* otherwise H-covered Si(001)-2×1 under −1.5% in-plane strain, reaction Cl* + H* → HCl(g) (recombinative desorption; both atoms leave one Si atom) with both atoms from the first of two neighbouring top atoms that aren't dimerised (SiH-Cl and SiH-H), periodic surface cell, 2.29 nm²: r2SCAN+rVV10 TS distance between the H and Cl atoms that become bonded 1.47 angstrom, transition-state interatomic distance of the Si–H bond broken in the reaction 1.76 angstrom, transition-state interatomic distance of the Si–Cl bond broken in the reaction 2.87 angstrom, lower bound on the magnitude of the imaginary frequency at the transition state 201 cm-1
* alpha-cristobalite SiO₂ (101) surface, single silanol coverage 4.9 /nm², reaction O-H* + SiMe3Cl → O-SiMe3* + HCl (first ligand exchange), periodic surface cell, 1.63 nm²: r2SCAN+rVV10 TS distance between the H and Cl atoms that become bonded 2.04 angstrom, TS distance between the Si and O atoms that become bonded 2.15 angstrom, transition-state interatomic distance of the O–H bond broken in the reaction 0.98 angstrom, transition-state interatomic distance of the Si–Cl bond broken in the reaction 2.54 angstrom, lower bound on the magnitude of the imaginary frequency at the transition state 147 cm-1